First-principles data

[DFT (r2SCAN)] GaLaSiY (Amm2): number of electrons in occupied 5d states per La atom = 2.3, centroid of the occupied La 5d PDOS (E_F = 0) = -1.82 eV, number of electrons in occupied 4f states per La atom = 0.1, centroid of the occupied La 4f PDOS (E_F = 0) = -1.48 eV, number of electrons in occupied 4d states per Y atom = 1.9, centroid of the occupied Y 4d PDOS (E_F = 0) = -1.80 eV